Calculated properties

According to DFT (PBEsol), the band of the rock of CH3 bonded to Al (the lower in wavenumber of 2 such; one mode per cell) at the reacting site after the step AlMe2(OiPr) → AlMe(OiPr)* + Me* on pristine Mo(110) slab (1.1 nm² surface cell) (remark: such values missed their lab check in r2SCAN+rVV10; the product may have lower forms) has a harmonic normal-mode frequency of 594 cm-1.